Calculated properties

Within the mean of r²SCAN and BEEF-vdW, chemisorbed oxygen on Mo(110) with -2% lattice strain is found to have a ΔE_ads(O, θ = 1/4 ML) of -4.22 eV, a differential O adsorption energy from 1/4 to 1/2 ML of -3.86 eV, an E_ads(O) from 1/2 to 1 ML of -3.30 eV, a ΔΦ at 1/4 ML of 0.05 eV and an energy of interchanging the first and second layers of the O-covered surface of 0.00 eV atom⁻¹. oxygen on Ti(0001), after 36.5 L of O2 at 300 K was studied in kinetic Monte Carlo on r²SCAN (VASP), where its oxygen surface coverage equals 0.52 ML. Within PET-MAD (a learned potential), a Σ11(113) grain boundary in Mo with O in hole 1 and S in hole 3 and its roomy atom taken out is found to have a mean segregation energy ΔE_seg per point defect of -1.37 eV and a grain boundary excess volume of 1.32 angstrom. Within HSE06 (VASP, unrelaxed, k points: 4), sample 2 of the contact of amorphous Co0.50Si0.50 on silicon with Si replaced by P at plane 4, site 3 (4 Si neighbours) is found to have an energy of segregation from the bulk of -0.73 eV and an electron barrier height shift of -1.03 eV. Within HSE06 with spin–orbit coupling, sample 5 of the contact of amorphous Ti0.50Si0.50 on silicon with Si replaced by B at plane 4, site 2 (4 Si neighbours) is found to have an energy of segregation from the bulk of -0.9 eV and an electron barrier height shift of 0.667 eV. Within r²SCAN (VASP, on a learned potential's structure, spin orbit: False), O hopping along O-Sn(for Si⁴⁺)-O in amorphous SiO2, model A (around 49: Si-O-Si 131° and 146°) at -2.2% strain is found to have an E_mig of 0.94 eV. a Σ11(113) CSL boundary in Rh with N occupying interstice 1 in a 2-fold enlarged cell was studied in HSE06 (our DFT code, on a learned potential's structure, coarse mesh), where its mean segregation energy ΔE_seg per point defect equals -0.38 eV. B for Si in plane 1 (site 1, with 4 Si as neighbours) at a contact of amorphous Ni0.50Si0.50 on Si, sample 3 was studied in r²SCAN (VASP, relaxed), where its energy of segregation from the bulk equals -0.17 eV, its electron barrier height shift equals 0.099 eV and its change in volume relative to the undoped structure equals -16.0 Å^3. Within PET-MAD (a learned potential), a Σ5(310) rhodium grain boundary with boron occupying interstitial position 1 is found to have a mean segregation energy ΔE_seg per point defect of -1.10 eV, a grain-boundary energy γGB of 0.58 J m⁻² and a grain boundary excess volume of 0.495 angstrom. chemisorbed oxygen on V(110) dosed at 600 K with 300 L of O2 was studied in the mean of r²SCAN and BEEF-vdW (remark: a bulk oxide is more stable), where its E_ads of the last O atoms equals -2.47 eV and its mean Ead of atomic oxygen equals -4.30 eV. Within the mean of r²SCAN and BEEF-vdW, the -3%-strained Os(1 ML)/Au(111) surface with adsorbed oxygen is found to have a ΔE_ads(O, θ = 1/4 ML) of -3.50 eV and an energy of interchanging the first and second layers of the O-covered surface of 1.1 eV atom⁻¹. P_Si at the a-Ti0.50(Si,Ge)0.50/Si0.5Ge0.5 contact (sample 2, plane 3, site 1, neighbours: 2 Ge, 2 Si) was studied in r2SCAN meta-GGA, where its change in volume relative to the undoped structure equals 0.440 Å^3, its energy retained once the dopant has been removed equals 0.00067 eV and its magnitude of the residual volume change after removing the dopant equals 0.083 Å^3.